[GGA-PBE] tetragonal Cu3Te2 (P4mm), (001)-plane biaxial strain: +4.5%: mean density of states in a window of roughly ±0.2 eV centred on E_F = 0.467 states/eV per atom
[vdW-DF] CoBi2Te4, sheet: mean density of states in a window of roughly ±0.2 eV centred on E_F = 0.393 states/eV per atom, spin polarization near the Fermi level = 83.04 %, largest atomic spin magnetic moment = 0.813 μB